We ran r2SCAN on the (210) face of AuCo14 (P42/mnm) and found that its surface energy per unit area is 2.01 J/m².
We ran r2SCAN on Zn4CsP3 (P4/mmm) and found that its magnetization M is 0.00 μ_B/atom.
When the (10-11) face of Mg2SrN2 (P-3m1) is calculated with r2SCAN+rVV10, the VBM depth below vacuum is 3.07 eV.
We ran r2SCAN on Ta3TiN4 (Pm-3m) and found that its calculated density is 12.95 g cm⁻³, its energy relative to competing phases is 265 meV/atom, its cohesive energy per atom is 7.20 eV atom⁻¹ and its total density of states (TDOS) at E_F is 0.42 per eV per atom.
We ran HSE06 on AuAgTeS3 (P21/m) and found that its computed band gap is 0.48 eV.
We ran r2SCAN on the (01-1) face of Nb8TlLi3O22 (P1) and found that its surface energy per unit area is 0.75 J/m².
When Ti2Si2O7 (C2/m) is calculated with r2SCAN+rVV10, the average volume per atom is 11.0 Å³ per atom.
We ran PBE0 on OsAl7Y24O48 (Cm) and found that its average volume per atom is 13.1 Å³ per atom.